Simulation summary

With PBEsol+DMFT, we obtain for cubic Ni2SiO4 (space group Fd-3m, No. 227) (+3% isotropic strain within the (111) plane) a largest lasting moment of a d shell in the paramagnet of 1.892 μB and a largest instantaneous moment of a d shell of 1.921 μB.

With PBEsol+DMFT, we obtain for cubic Rb2LiMoF6 (space group Fm-3m, No. 225) a largest lasting moment of a d shell in the paramagnet of 2.859 μB and a largest instantaneous moment of a d shell of 2.955 μB.

With PBEsol+DMFT, we obtain for Cu4MnSe4 (space group I-42m) (at 4 GPa) a largest lasting moment of a d shell in the paramagnet of 3.687 μB and a largest instantaneous moment of a d shell of 3.837 μB.

Calculations on cubic NiCuTe (space group F-43m, No. 216) (-3% isotropic strain within the (001) plane) with PBEsol+DMFT yield a largest lasting moment of a d shell in the paramagnet of 0.069 μB, a largest instantaneous moment of a d shell of 0.926 μB and a mass enhancement of the quasiparticles of 1.201.